Compound  Space group  Case  Theory  Remark  Result
Ca2MgRh3  No. 194  (10-10) facet, 9.5 Å film  BLYP  -  density of states within about 0.2 eV of the Fermi level 0.753 states/eV per atom
Ti7VSi8  Pmmm  Ta substituting for Ti (site 5 of 5), 1 in 14  DFT-HSE06  -  substitution energy 0.63 eV
LaAuO  R-3m  -  DFT (LDA)  doubtful: it includes the strain energy of another functional's geometry  energy of formation -2.28 eV/atom
La8AuZn2  No. 12  -  DFT-r2SCAN  -  shortest distance between two atoms 3.022 Å
Sc4SbTe3  No. 65  -  r²SCAN+SOC  -  density of states within about 0.4 eV of the Fermi level 0.675 states/eV per atom
Pt5S4Se5Te  No. 156  neutral Se antisite on the S site (Se_S) (site 2 of 4), 45-atom cell  HSE06+D3(BJ)  -  density of states within about 0.4 eV of the Fermi level 0.149 states/eV per atom
SnSi6C2Ge5  No. 160  Pb dopant on a Si site (Pb_Si) (site 5 of 6), 1 in 18  DFT-r2SCAN  -  density of states within about 0.4 eV of the Fermi level 0.060 states/eV per atom
Hg2SiGeO6  R-3  -  DFT (LDA)  doubtful: it includes the strain energy of another functional's geometry  energy of formation -1.58 eV/atom
NbMoSe4  No. 160  neutral Nb self-interstitial (Nb_i), 24-atom cell, from the pure elements  r²SCAN+D3(BJ)  -  defect formation energy 0.34 eV
B2 CoGa  -  As dopant on a Co site (As_Co), 1 in 16  PET-OMat-S (machine-learned potential)  -  substitution energy 2.78 eV
ZrCoPt2  No. 139  (100) facet, 3.9 Å film  DFT-r2SCAN  doubtful  spin polarisation near the Fermi level -37.27 %
Ca2CuO3  Immm  Te substituting for Ca, 1 in 10  SevenNet-l3i5 (machine-learned potential)  -  substitution energy 4.90 eV
CoC4N2H4Cl2  -  neutral missing C atom (v_C) in a sheet, 26-atom cell  DFT (LDA)  -  net spin moment of the cell 6 μB; largest spin moment on one atom 2.501 μB
CdHg3Se3S  No. 160  -  DFT-r2SCAN  -  density 7.136 g/cm³; mean distance to the nearest neighbour 2.609 Å; lattice constant a 8.650 Å; lattice constant c 10.59 Å; mean distance from Se to its 4 nearest neighbours 2.670 Å; mean distance from S to its 4 nearest neighbours 2.584 Å
GaIn5P3Sb3  No. 25  -  DFT-r2SCAN  -  volume 29.2 Å³/atom
Au5Zn2Ga2  -  (001)-oriented film, about 10 Å thick (on the ordered crystal's own axes), with Ag for the outermost Au  BEEF-vdW  -  density of states within about 0.2 eV of the Fermi level 0.262 states/eV per atom